crystal, symmetry, case, method, remark, result
aqueous Si–N bond cleavage in Si(NH2)3-N(SiH3)2 (Si3N4 cluster model) by H2O with the assistance of H3PO4, -, "3 extra explicit H2O, [etchant] = 1 M, associative pathway", r2SCAN-D4/SMD//B3LYP-D4, "this method missed its lab check; in ωB97M-V/SMD it lies below a neighboring minimum, so is no barrier from that side", G(TS5) − G(separated reactants) for H transfer at 25 °C -60.5 kJ/mol
NV2, P-31m, "silver substituting for vanadium, element-rich limits at μ_i = μ_i(pure element) or where a vacancy formation energy reaches zero, other compounds neglected", optB86b-vdW on r2SCAN geometries, not checked against measurements, heat of solution of bulk silver at the V-rich limit 4.24 eV; heat of solution of bulk silver at the N-rich limit 2.59 eV